Computed values

With r2SCAN, we obtain for the (122) facet of PdIr3La6 (#38) a surface formation energy of 0.78 J/m2.
Calculations on the (001) facet of Bi4As3Te (#6) with RPBE yield a surface formation energy of 0.07 J/m2.
Calculations on the (112) facet of GaNi6Ta (#123) (without spin polarization) with PBEsol yield a surface formation energy of 2.38 J/m2.
With r2SCAN+rVV10, we obtain for Cs2PbBr6 (Fm-3m) a magnetic moment per atom of 0.00 μ_B/atom.
With r2SCAN, we obtain for the (112) facet of D022 Al3Ta a work function of 4.37 eV. When Al3Ta (phase not stated) is measured, the work function is 3 eV (1500 K, approximate).
With r2SCAN, we obtain for Cu3Au-type PbPt3 a shear modulus μ of 47 GPa and a Young's modulus of 130 GPa.
Calculations on Lu24Cu23ScO72 (P-1) with r2SCAN+U yield a ρ of 8.71 g/cc and a decomposition energy ΔE_d (compound minus competing phases) of 79 meV atom⁻¹.
With r2SCAN+U, we obtain for Cr8WMo7F48 (R-3) (remark: the magnetic order is undecided) a maximum local magnetic moment of 2.38 μ_B, a magnetisation μ_0M of 0.00 T and an energy gain of the FM state over the most stable alternative spin configuration of -7 meV per magnetic atom.